Q: What does DFT-HSE06 give for FeCuCa2O4 in P4/mmm, tetragonal (+3.6% (001) biaxial strain)?
A: The theoretical energy band gap is 0.0 eV.